Formula	Symmetry	Case	Functional	Remark	Result
BaAuAl2Ge	I4mm	(100) surface, 11.1 Å film	SOGGA	doubtful: it includes the strain energy of another functional's geometry	surface energy per unit area 0.99 J/m2
GaIr2Sr2Ge	P4mm, tetragonal	zinc-for-germanium substitution (Zn_Ge), 1 in every 4 substituted	DFT (LDA)	doubtful: it includes the strain energy of another functional's geometry	energy of substitution 1.31 eV
V3Si	C2, monoclinic	zinc-for-silicon substitution (Zn_Si), 1 in every 8 substituted	MACE-MPA-0 (machine-learned potential)	-	energy of substitution 2.25 eV
ordered Cs1.5Li1.5As	R-3m, rhombohedral	tin-for-arsenic substitution (Sn_As), 1 in every 8 substituted	DFT-PBEsol	doubtful	energy of substitution 1.77 eV